Computed values

bare (100)-oriented germanium surface with asymmetric dimers in a primitive (2×2) pattern, C atom (bonded to 3 H and Si; one of 6 alike) of intact adsorbed SiMe3(NHSiMe3), θ = 0.78 nm⁻² by r2SCAN+rVV10 -> bonded C–H distance 1.09 Å, bonded C–Si distance 1.87 Å, height above the topmost non-hydrogen atom of the adsorbate-free surface 3.2 Å
pristine Al(111), C atom (bonded to 3 H and C; one of 2 alike) of intact adsorbed iPrOH, θ = 0.91 nm⁻² by r2SCAN+rVV10 -> bonded C–H distance 1.09 Å, bond length d(C-C) 1.51 Å, height above the topmost non-hydrogen atom of the adsorbate-free surface 4.3 Å